Computed values

According to r²SCAN+rVV10, the etch step *Al + *OH + HBr(g) → *Al-Br + H2O(g) (HBr turning OH into H2O) on OH-terminated a-Al2O3, 7.2 OH/nm² (1.11 nm² cell) (remark: one patch of a glass that a learned potential made; other bonds change too; the surface is metastable, as it has a lower form) has a product-state length of the new Al-Br bond of 2.31 Å.